Q: What does rev-vdW-DF2 give for the reaction Ir(MeCp)(chd)* → Ir(cyclo[C(CH2)CHCHCHCH])(chd)* + H* on Ir(211) precovered with 1.6 (MeCp) per nm² (1.82 nm² cell, chd: 1,3-cyclohexadiene) (remark: this method missed its lab check on clean surfaces' barriers; an adsorbate's ring lies on the surface, and has nearly left its metal)?
A: The forward barrier Ea,fwd, referenced to the adsorbed reactant is 0.94 eV.

Q: What does RPBE//rev-vdW-DF2 give for the reaction Cu(CF2C(O)CHC(CF3)O)(hfac)* → Cu(CF2C(O)CHC(CF3)O)* + hfac* on Al/Cu-terminated η2-CuAl(001) (axes b < c < a) (hfac: hexafluoroacetylacetonate) (remark: only an estimate, as no saddle converged; further bonds break past the saddle; the top lies below the separated reactants or products)?
A: The forward barrier Ea,fwd, referenced to the adsorbed reactant is -0.03 eV.

Task: estimate the optB88-vdW//rev-vdW-DF2 result for the reaction BH2OC(CF3)(CHC(CF3)(O))* → BHOC(CF3)(CHC(CF3)(O))* + H* on Rh(100) (remark: the same calculation in rev-vdW-DF2 missed its lab check; a lower, chelated state may have been missed).
Answer: forward barrier Ea,fwd, referenced to the adsorbed reactant 0.01 eV

Q: What does rev-vdW-DF2 give for the reaction SiBr2N(CH3)2* → SiBrN(CH3)2* + Br* on Si/Ti-terminated C54-TiSi2(131) (axes a < b < c) (remark: this method missed its lab check; a bond is so stretched that an adsorbate may be little more than its pieces; the path may not begin at the reactant's pose)?
A: The forward barrier Ea,fwd, referenced to the adsorbed reactant is 0.01 eV.

Task: estimate the r2SCAN+rVV10//rev-vdW-DF2 result for the reaction AlH(Me-amd)* → Al(Me-amd)* + H* on Al/Cu-terminated θ-CuAl2(101) (Me-amd: N,N'-dimethylacetamidinate) (remark: the same calculation in rev-vdW-DF2 missed its lab check).
Answer: forward barrier Ea,fwd, referenced to the adsorbed reactant 0.07 eV

Q: What does optB88-vdW//rev-vdW-DF2 give for the reaction Ni(dmap)2* → Ni(dmap)* + dmap* on Ni/Si-terminated NiSi(111) precovered with 1.3 dmap per nm² (1.54 nm² cell, dmap: 1-dimethylamino-2-propoxide) (remark: the same calculation in rev-vdW-DF2 missed its lab check on clean surfaces' barriers; an earlier saddle may be higher)?
A: The forward barrier Ea,fwd, referenced to the adsorbed reactant is 0.41 eV, the transition-state energy relative to the gas-phase reactant is -4.27 eV and the transition-state energy relative to that on the clean surface, both referenced to the gas phase is 0.36 eV.

Q: What does r2SCAN+rVV10//rev-vdW-DF2 give for H transfer to the surface (NH3* → NH2* + H*) on the Si-terminated NbSi2(10-12) slab with a preadsorbed N layer of 5.9 atoms nm⁻² (A = 1.53 nm²) (remark: the same calculation in rev-vdW-DF2 missed its lab check on clean surfaces' barriers; the surface itself rearranges; the layer rearranges into a lower form than its reference; an adsorbed state may be short-lived; the layer has a lower arrangement that the search missed; counts from the reactant's rearranged layer; the top may be too high, as its layer is in a higher form than the reactant's)?
A: The forward barrier Ea,fwd, referenced to the adsorbed reactant is 1.07 eV.

Q: What does rev-vdW-DF2 give for the reaction Hf(NH)Cl3* → Hf(NH)Cl2* + Cl* on Hf/N-terminated HfN(100) (remark: this method missed its lab check)?
A: The forward barrier Ea,fwd, referenced to the adsorbed reactant is 0.90 eV.